[DFT-HSE06] AlGa4Rh [I4/mcm]: ΔHf = -0.45 eV per atom
[DFT-PBEsol] PtZr3 [Pm-3n]: ΔHf = -0.59 eV per atom
[PBEsol+SOC] Al2Pt2Ba [P4/nmm] (remark: doubtful: it includes the strain energy of another functional's geometry): ΔHf = -0.84 eV per atom
[vdW-DF-cx] Sc4BiTe2S [Pmmm] (remark: doubtful: it includes the strain energy of another functional's geometry): ΔHf = -1.28 eV per atom
[DFT (LDA)] BiSb5Se6Te3 [Cm] (remark: doubtful: it includes the strain energy of another functional's geometry): ΔHf = -0.19 eV per atom
[r2SCAN+D4] InGa4AlSb6 [Cm]: ΔHf = -0.20 eV per atom
[DFT-PBEsol] Pt2PdF9 [P321]: ΔHf = -1.16 eV per atom
[vdW-DF-cx] tetragonal palladium monosulfide (remark: doubtful: it includes the strain energy of another functional's geometry): ΔHf = -0.50 eV per atom; vs measured: formation enthalpy -75 kJ/mol